Simulation summary

crystal & system & method & remark & result \\
\hline
aniline adsorbed on β-Si3N4(0001) with 6.0 OH and 6.0 NH per nm² & coverage 0.67 per nm², intact & r2SCAN+rVV10 & the surface is metastable, as it has a lower form & Bader charge on the adsorbate (net, positive for electron loss) 0.04 e; E$_{vac}$(after adsorption) − E$_{vac}$(before adsorption) -0.16 eV \\
C$_{2}$H$_{2}$ adsorbed on Mo(110) already carrying 10.7 O adatoms per square nanometre & 1.12 nm² cell & rev-vdW-DF2 & the layer has a lower arrangement that the search missed & Bader charge on the adsorbate (net) -0.90 e; Δφ on adsorption -0.10 eV; largest harmonic frequency of the adsorbed species 2999 cm⁻¹ \\
AlCl3 on an otherwise clean Ni(100) surface & undissociated, 1.04 molecules/nm² & r2SCAN+rVV10 & at best metastable, as a reacted form is lower in r2SCAN+rVV10 & Bader charge on the adsorbate (net, positive for electron loss) 0.05 e; ΔΦ 0.31 eV; absolute net spin population of the adsorbate from Hirshfeld analysis 0.02 μ_B \\
Ge(OMe)4 adsorbed on hydroxylated α-Al2O3(0001), with 15.3 bridging OH per nm² & coverage 0.73 per nm², intact & r2SCAN+rVV10 & - & Bader charge on the adsorbate (net, positive for electron loss) 0.01 e; E$_{vac}$(after adsorption) − E$_{vac}$(before adsorption) -0.38 eV \\
RhH(CO)$_{2}$ adsorbate on the Al/Rh-terminated RhAl(110) facet & - & rev-vdW-DF2 & - & Bader charge on the adsorbate (net) -0.97 e; ΔΦ$_{ads}$ at an area of 1.01 nm² per adsorbate 0.33 eV; largest harmonic frequency of the adsorbed species 2022 cm⁻¹ \\
Ru(PF$_{3}$) on Ru/Si-terminated RuSi(110) (CsCl prototype) & - & rev-vdW-DF2 & - & Bader charge on the adsorbate (net) -0.72 e; ΔΦ$_{ads}$ at an area of 0.97 nm² per adsorbate 0.29 eV; largest harmonic frequency of the adsorbed species 797 cm⁻¹ \\
benzene adsorbed on W(110), with half a layer of O in threefold hollows (2×1) & coverage 0.88 per nm², intact & r2SCAN+rVV10 & - & Bader charge on the adsorbate (net, positive for electron loss) 0.07 e; ΔΦ -0.44 eV \\
Zn(Me-amd) adsorbed on Ir(111) & Me-amd: N,N'-dimethylacetamidinate & rev-vdW-DF2 & some starts fell apart, so it may be short-lived & Bader charge on the adsorbate (net) 0.20 e; ΔΦ$_{ads}$ at an area of 1.03 nm² per adsorbate -1.87 eV; largest harmonic frequency of the adsorbed species 3084 cm⁻¹ \\
adsorbed SiHI on Si–Ti-terminated C54-TiSi$_{2}$(131) (lattice constants ordered a < b < c) & - & rev-vdW-DF2 & - & Bader charge on the adsorbate (net) -0.59 e; ΔΦ$_{ads}$ at an area of 1.11 nm² per adsorbate 0.17 eV; largest harmonic frequency of the adsorbed species 1563 cm⁻¹ \\
GaCl3 adsorbed on bare amorphous InGaZnO4 & coverage 0.86 per nm², intact & r2SCAN+rVV10 & partly dissociated, with a bond stretched by over 18%; one small patch, and a learned potential made the glass & Bader charge on the adsorbate (net, positive for electron loss) 0.01 e; E$_{vac}$(after adsorption) − E$_{vac}$(before adsorption) 0.44 eV \\
nitrogen atom adsorbed on the clean (110) facet of NiAl & coverage 1.08 per nm² & r2SCAN+rVV10 & a bond of the surface opens & Bader charge on the adsorbate (net, positive for electron loss) -2.01 e; ΔΦ -0.10 eV; absolute net spin population of the adsorbate from Hirshfeld analysis 0.00 μ_B \\
Ta((CH3)3CN)(N(CH3)2)(NH3) adsorbed on N-terminated ε-TaN(10-11) & - & rev-vdW-DF2 & - & Bader charge on the adsorbate (net) 0.02 e; ΔΦ$_{ads}$ at an area of 1.96 nm² per adsorbate -1.04 eV; largest harmonic frequency of the adsorbed species 3408 cm⁻¹ \\
SiH$_{2}$OC(CH$_{3}$)(CHC(CH$_{3}$)(O)) on Cu(111) & - & rev-vdW-DF2 & - & Bader charge on the adsorbate (net) -0.18 e; ΔΦ$_{ads}$ at an area of 0.9 nm² per adsorbate -0.89 eV; largest harmonic frequency of the adsorbed species 3074 cm⁻¹ \\
CHF$_{3}$ on an initially clean (111) surface of CoSi$_{2}$, topmost layers Si-Co-Si & coverage 0.91 per nm², intact & r2SCAN+rVV10 & - & Bader charge on the adsorbate (net, positive for electron loss) -0.04 e; ΔΦ 0.24 eV \\
adsorption system of TaCl$_{5}$ on hydroxylated TiO$_{2}$(001) (anatase), 4.7 terminal OH nm^-2 & coverage 0.78 per nm², intact & r2SCAN+rVV10 & the real surface's reconstruction is left out & Bader charge on the adsorbate (net, positive for electron loss) -0.09 e; E$_{vac}$(after adsorption) − E$_{vac}$(before adsorption) 0.59 eV \\
HNMe2 adsorbed on bare InP(110) & coverage 0.68 per nm², intact & r2SCAN+rVV10 & - & Bader charge on the adsorbate (net, positive for electron loss) 0.09 e; E$_{vac}$(after adsorption) − E$_{vac}$(before adsorption) -0.60 eV \\
PhSH adsorbed on Si(100)-(2×1), with one OH and one H on each dimer, and every OH on the same side of the row & coverage 0.85 per nm², intact & r2SCAN+rVV10 & - & Bader charge on the adsorbate (net, positive for electron loss) 0.05 e; E$_{vac}$(after adsorption) − E$_{vac}$(before adsorption) -0.04 eV \\
CH$_{2}$NC(CH$_{3}$)NC(ads) on Ru(0001) & - & rev-vdW-DF2 & - & Bader charge on the adsorbate (net) -0.81 e; ΔΦ$_{ads}$ at an area of 1.02 nm² per adsorbate -0.62 eV; largest harmonic frequency of the adsorbed species 3065 cm⁻¹ \\
CoI adsorbate on the Al/Co-terminated CoAl(110) facet & - & rev-vdW-DF2 & the program warned about an electronic state & Bader charge on the adsorbate (net) -0.74 e; ΔΦ$_{ads}$ at an area of 0.91 nm² per adsorbate -0.44 eV; largest harmonic frequency of the adsorbed species 210 cm⁻¹ \\
Mo(CH3NCH2)(N(CH3)2) adsorbed on Si-terminated Mo3Si(110) & - & rev-vdW-DF2 & - & Bader charge on the adsorbate (net) -0.83 e; ΔΦ$_{ads}$ at an area of 1.35 nm² per adsorbate -0.82 eV; largest harmonic frequency of the adsorbed species 3043 cm⁻¹ \\
SiH$_{2}$Br on tetragonal WSi$_{2}$(112) with Si termination & - & rev-vdW-DF2 & - & Bader charge on the adsorbate (net) -0.08 e; ΔΦ$_{ads}$ at an area of 1.24 nm² per adsorbate 0.12 eV; largest harmonic frequency of the adsorbed species 2148 cm⁻¹ \\
c-C(C)CCHCHCH on NiSi(111) with mixed Ni/Si termination & - & rev-vdW-DF2 & the surface itself rearranges & Bader charge on the adsorbate (net) -2.79 e; ΔΦ$_{ads}$ at an area of 1.16 nm² per adsorbate -0.54 eV; largest harmonic frequency of the adsorbed species 3126 cm⁻¹ \\
CCCC on the γ-TiAl(110) surface terminated by Al & - & rev-vdW-DF2 & - & Bader charge on the adsorbate (net) -4.06 e; ΔΦ$_{ads}$ at an area of 1.37 nm² per adsorbate 0.01 eV; largest harmonic frequency of the adsorbed species 1347 cm⁻¹ \\
Hf(OtBu)4 adsorbed on amorphous HfO2 with 6.7 OH per nm² & coverage 0.42 per nm², intact & r2SCAN+rVV10 & one small patch, and a learned potential made the glass & Bader charge on the adsorbate (net, positive for electron loss) 0.01 e; E$_{vac}$(after adsorption) − E$_{vac}$(before adsorption) -0.29 eV \\
SiICH$_{3}$ adsorbate on NbSi$_{2}$(10$\bar{1}$2), Si-terminated & - & rev-vdW-DF2 & some starts fell apart, so it may be short-lived & Bader charge on the adsorbate (net) -0.25 e; ΔΦ$_{ads}$ at an area of 1.53 nm² per adsorbate -0.59 eV; largest harmonic frequency of the adsorbed species 3043 cm⁻¹ \\
H$_{2}$ adsorption on Ge(100)-2×1 with a single Cl on each atom of every dimer & coverage 0.78 per nm², intact & r2SCAN+rVV10 & - & Bader charge on the adsorbate (net, positive for electron loss) 0.00 e; E$_{vac}$(after adsorption) − E$_{vac}$(before adsorption) 0.00 eV \\
CH$_{3}$CH(ads) on Pt(111) & - & rev-vdW-DF2 & - & Bader charge on the adsorbate (net) 0.04 e; ΔΦ$_{ads}$ at an area of 1.29 nm² per adsorbate -0.50 eV; largest harmonic frequency of the adsorbed species 2968 cm⁻¹ \\
CHCHCHCHCHC adsorbed on Co(0001) & - & rev-vdW-DF2 & - & Bader charge on the adsorbate (net) -1.09 e; ΔΦ$_{ads}$ at an area of 0.85 nm² per adsorbate -0.88 eV; largest harmonic frequency of the adsorbed species 3024 cm⁻¹ \\
BF3 adsorbed on TiN(111), with a full layer of O in the places of the next N, and H on one O in three & coverage 1.08 per nm², intact & r2SCAN+rVV10 & an idealized termination & Bader charge on the adsorbate (net, positive for electron loss) -0.05 e; ΔΦ 1.51 eV \\
Si(nPr)Cl3 adsorbed on amorphous SiO2 with 4.1 F per nm² & coverage 0.69 per nm², intact & r2SCAN+rVV10 & one small patch, and a learned potential made the glass; the surface is metastable, as it has a lower form & Bader charge on the adsorbate (net, positive for electron loss) 0.03 e; E$_{vac}$(after adsorption) − E$_{vac}$(before adsorption) 0.10 eV \\
cyclo[CCHCHCHCH] adsorbed on Si-terminated PtSi(011) (axes b < a < c) & - & rev-vdW-DF2 & - & Bader charge on the adsorbate (net) -1.15 e; ΔΦ$_{ads}$ at an area of 1.58 nm² per adsorbate -0.38 eV; largest harmonic frequency of the adsorbed species 3131 cm⁻¹ \\
C$_{2}$H$_{2}$(ads) on CO-precovered Rh(111) with a CO areal density of 6.0 × 10^14 cm⁻² & 1.01 nm² cell & rev-vdW-DF2 & - & Bader charge on the adsorbate (net) -0.13 e; Δφ on adsorption -0.32 eV; largest harmonic frequency of the adsorbed species 3044 cm⁻¹ \\